Computed values

DFT-PBE gives a (11$\bar{2}$0)-oriented TiMoN$_{2}$ surface (P$\bar{6}$m2, #187) (8.7 Å film) a density of states within about 0.2 eV of the Fermi level of 0.674 states/eV per atom. PET-MAD-S 1.6 (machine-learned potential) gives a (11$\bar{2}$0)-oriented CSi$_{3}$ surface (R3m, #160) (9.9 Å film) a surface energy of 0.93 J/m2. DFT-PBE predicts that the (100) surface of TaNbN (P4/nmm) (6.2 Å film) has a work function of 3.65 eV. GW (G₀W₀@PBEsol) gives Ca2TeSe (P4/mmm) a calculated band gap of 2.92 eV. DFT-r2SCAN gives a (110)-oriented half-Heusler ZrCoSb surface (F$\bar{4}$3m, #216) (10.8 Å film) a mean distance to the nearest neighbour of 2.535 Å, a distance between the film's outermost nuclei of 8.878 Å and a shortest distance between two atoms of 2.421 Å. PET-OMat-S (machine-learned potential) predicts that a (11$\bar{2}$0)-oriented GeSiCSn surface (P3m1, #156) (3.7 Å film) has a surface energy of 0.72 J/m2. DFT-PBEsol predicts that CdYO$_{2}$Br (P2$_{1}$/m, #11) (remark: doubtful) has a hole mass (harmonic mean over directions) of 3.178 m_e. DFT-PBE gives a (10$\bar{1}$0)-oriented Sc$_{2}$InN$_{3}$ surface (P$\bar{3}$m1, #164) (5.6 Å film) an ionization potential of 3.95 eV.